First-principles data

According to DFT-PBEsol, α-Ga2O3 [R-3c] has a distance from O to Ga (the 2 nearest Ga) of 1.93 Å, a stretching force constant between O and Ga (the 2 nearest Ga) of 6.1 eV/Å², a distance from O to Ga (the 3rd to 4th nearest Ga) of 2.08 Å and a stretching force constant between O and Ga (the 3rd to 4th nearest Ga) of 1.3 eV/Å². According to hybrid DFT (HSE06), O on P's site in zinc-blende GaP [F-43m] (charge +1) has a distance from O to Ga (the 3 nearest Ga) of 2.02 Å, a stretching force constant between O and Ga (the 3 nearest Ga) of 3.5 eV/Å², a distance from O to Ga (the 4th nearest Ga) of 3.23 Å and a stretching force constant between O and Ga (the 4th nearest Ga) of -1.0 eV/Å².